Computed values

| formula | symmetry | case | method | remark | result | measured |
|---|---|---|---|---|---|---|
| SrInGe4N7 | P63mc | - | r²SCAN | - | magnetization M 0.00 Bohr magnetons per atom | - |
| Zr3GeO8 | I-42m, no. 121 | - | GGA-PBEsol | - | formation energy per atom -3.08 eV/atom | - |
| strontium scandium hafnium sulfide SrSc2Hf4S12 | P-31m, no. 162 | - | r²SCAN+rVV10 | - | V/N 23.8 Å^3/atom | - |
| Ti2VCrBC3 | Cmcm, no. 63 | - | r²SCAN | - | magnetization M 0.00 Bohr magnetons per atom | - |
| barium nickel oxide Ba2NiO4 | I4/mmm, no. 139 | - | r²SCAN | the magnetic order is undecided | maximum magnetic moment on an individual atom 0.70 μB; spontaneous magnetization 0.09 T; magnitude of the spin polarisation of the Fermi-level density of states 65 %; FM stabilisation energy against the most favourable competing order 0.0 meV per magnetic atom | - |
| RbLiO | P4/nmm | (001) surface | HSE06, as a correction to r²SCAN | - | HSE06 ionization potential of the most stable surface 1.57 eV; EA (HSE06) -0.18 eV | - |
| Zr5In7Ga5Sn3 | F222 | (010) surface | DFT-LDA | - | γ_surf 1.24 J/m^2 | - |
| magnesium hafnium selenide MgHfSe3 | R-3, no. 148 | neutral Se vacancy | r²SCAN | - | net magnetic moment of the vacancy supercell relative to the pristine supercell 0.00 μB | - |
| Ni9CdInSnN3 | P3m1, no. 156 | - | r²SCAN | - | magnetization M 0.00 Bohr magnetons per atom | - |
| polar orthorhombic ZrO2 | - | - | DD-r²SCANH with spin-orbit coupling | - | computed bandgap energy 6.15 eV | ZrO2 (phase not stated): band gap = 5.8 eV (gate oxide) |
| yttrium lead antimonide YPb2Sb2 | R-3m, no. 166 | - | r²SCAN | - | formation energy per atom -0.41 eV/atom | - |
| Zr3Ru2Ag2 intermetallic | I4/mmm, no. 139 | (001) slab, slab: large | BEEF-vdW, on RPBE's structures | - | H adsorption energy (BEEF-vdW) 0.14 eV; BEEF-vdW adsorption energy of CO -0.16 eV; hydrogen adsorption energy minus CO adsorption energy calculated with the BEEF-vdW functional 0.30 eV | - |